HSE06 hybrid DFT gives HgZnSSe (R3m, rhombohedral) a computed electronic band gap of 1.21 eV.

PET-OMat-S+D3(BJ) (machine-learned potential) gives InAlS3 (R3m) an elastic constant C44 of 11.89 GPa and a ν (Hill average) of 0.294.